formula	symmetry	theory	shear modulus [GPa]	Young's modulus of elasticity [GPa]
monoclinic FePd6	C2/m	r²SCAN	61	165